Simulation summary

Au-Zn-Bi compound AuZn2Bi (P-3m1)
functional: r²SCAN+rVV10
theoretical band gap: 0.00 eV

Al2Mn5K3Ge2O18 (P2_1)
functional: HSE06
theoretical band gap: 2.37 eV

PtSb2S4 (C2/m)
functional: r²SCAN+rVV10
theoretical band gap: 0.96 eV

NaLiS (sodium lithium sulfide) (P6_3/mmc)
functional: r²SCAN+rVV10
theoretical band gap: 3.88 eV

Al3CO2 (P1)
functional: r²SCAN+rVV10
theoretical band gap: 0.00 eV

NaBrF2 (R-3m)
functional: r2SCAN
theoretical band gap: 1.97 eV

CsLiF2 (I4/mcm)
functional: r2SCAN
theoretical band gap: 5.80 eV

Ta4Si3 (Cmcm)
functional: r2SCAN
theoretical band gap: 0.00 eV

Cr2InC (chromium indium carbide) (P6_3/mmc)
functional: r2SCAN
theoretical band gap: 0.00 eV

perovskite HfCaS3
functional: r²SCANh
theoretical band gap: 2.38 eV

CsMn2TlSb2 (cesium manganese thallium antimonide) (P4mm)
functional: HSE06
theoretical band gap: 0.54 eV

Mg3B6C8 (P6_3)
functional: r2SCAN
theoretical band gap: 1.38 eV

Mo-Cr-Fe-Pt compound Mo4CrFe3Pt8 (P4/mmm)
functional: r2SCAN
theoretical band gap: 0.00 eV

2H-MoSe2
functional: HSE06
theoretical band gap: 1.39 eV
lab value: band gap = 1.1 eV (layer-type)

BaAl2O6Te (Pmn2_1)
functional: r2SCAN
theoretical band gap: 4.59 eV

ZnHfS3 (zinc hafnium sulfide) (P2_1/m), spin-paired calculation
functional: r²SCAN+rVV10
theoretical band gap: 1.35 eV

AgMnSe2O8 (P-1)
functional: HSE06
theoretical band gap: 2.46 eV

CdHg2SeS2 (Cmc2_1)
functional: G0W0 with spin-orbit coupling
theoretical band gap: 0.68 eV

TaC2O6 (Imma)
functional: r²SCAN+rVV10
theoretical band gap: 3.10 eV

Y3O3TeCl (P4mm)
functional: HSE06
theoretical band gap: 0.00 eV

FeGa2S5 (iron gallium sulfide) (P2_1)
functional: r²SCAN+rVV10
theoretical band gap: 1.09 eV

NiCO3·5H2O (P-1)
functional: HSE06
theoretical band gap: 5.52 eV

La4SbO4I (C2/m)
functional: DD-r²SCANH with spin-orbit coupling
theoretical band gap: 1.18 eV

Sr2ZnO6Se (P1)
functional: r2SCAN
theoretical band gap: 2.36 eV